- Sr<sub>3</sub>In<sub>2</sub>F<sub>12</sub> [P4/mbm, tetragonal]: r2SCAN meta-GGA V/N 13.3 Å3/atom
- MnAs4 [C2/m]: r2SCAN meta-GGA V/N 21.5 Å3/atom
- ZrNi<sub>6</sub>In [P4/mmm, tetragonal]: r2SCAN meta-GGA V/N 12.7 Å3/atom
- Ca2Pd3CuGe4 [P-4m2]: r2SCAN meta-GGA V/N 18.5 Å3/atom